Computed values

VNi5 (C2/m) | DFT-PBEsol | bulk modulus 240 GPa